DFT results

DFT (PBEsol) gives a Cl<sub>O</sub> center in VOF<sub>2</sub> in Pnn2, no. 34 (1 in 8) a net spin magnetisation per cell of 9 Bohr magnetons and a highest spin moment of any atom of 1.263 Bohr magnetons.

TASK predicts that a Vac<sub>H</sub>[0] center in Ba<sub>2</sub>OsH<sub>6</sub> in Fm-3m, no. 225 (36-atom cell) has a net spin magnetisation per cell of 0.999 Bohr magnetons and a highest spin moment of any atom of 0.279 Bohr magnetons.

revTPSS predicts that As substituting for S (next to 3 Cd and 3 Pb) in Pb3CdS2Se2 in R3m (1 in 8) (remark: doubtful: the moment doesn't fit the electron count, so bands are partly filled on this k-mesh) has a net spin magnetisation per cell of 0.852 Bohr magnetons and a highest spin moment of any atom of 0.140 Bohr magnetons.

DFT (PBEsol) predicts that a H<sub>i</sub>[0] center in ordered Cs<sub>0.5</sub>Rb<sub>0.5</sub>InO in Cm, no. 8 (36-atom cell) has a net spin magnetisation per cell of 1 Bohr magnetons and a highest spin moment of any atom of 0.091 Bohr magnetons.

SCAN+rVV10 predicts that a Vac<sub>P</sub>[0] center (site 2 of 4) in Al<sub>6</sub>P<sub>4</sub>AsSb in Pm, no. 6 (48-atom cell) has a net spin magnetisation per cell of 1 Bohr magnetons and a highest spin moment of any atom of 0.071 Bohr magnetons.

DFT (r2SCAN) gives a Mn<sub>In</sub> center in chalcopyrite CuInTe<sub>2</sub> (10% Mn) (remark: doubtful: the moment doesn't fit the electron count, so bands are partly filled on this k-mesh) a net spin magnetisation per cell of 4.612 Bohr magnetons and a highest spin moment of any atom of 4.441 Bohr magnetons.

r2SCAN+D3(BJ) gives a Sb<sub>Zn</sub> center in ordered ZnSe<sub>0.25</sub>Te<sub>0.75</sub> in P-43m, no. 215 (1 in 16) a net spin magnetisation per cell of 1 Bohr magnetons and a highest spin moment of any atom of 0.319 Bohr magnetons.

DFT (r2SCAN) gives a Fe<sub>Ge</sub> center in inverse Heusler Mn<sub>2</sub>CoGe (1 in 8) a net spin magnetisation per cell of 74.52 Bohr magnetons and a highest spin moment of any atom of 3.822 Bohr magnetons.

DFT (r2SCAN) gives N substituting for O in Rb2BaO2 in C2/m (1 in 14) a net spin magnetisation per cell of 1.026 Bohr magnetons and a highest spin moment of any atom of 1.694 Bohr magnetons.

DFT (r2SCAN) predicts that a Fe<sub>Mn</sub> center in MnO<sub>2</sub> in Fd-3m, no. 227 (1 in 8) (remark: not the ground state) has a net spin magnetisation per cell of 23 Bohr magnetons and a highest spin moment of any atom of 2.703 Bohr magnetons.

DFT (r2SCAN) gives a Ru<sub>Gd</sub> center (site 1 of 2) in cubic Gd<sub>2</sub>O<sub>3</sub> (1 in 16) a net spin magnetisation per cell of 106 Bohr magnetons and a highest spin moment of any atom of 6.750 Bohr magnetons.

DFT (r2SCAN) gives a Ga<sub>Zn</sub> center in ecandrewsite (ZnTiO<sub>3</sub>) (1 in 8) a net spin magnetisation per cell of 1 Bohr magnetons and a highest spin moment of any atom of 0.112 Bohr magnetons.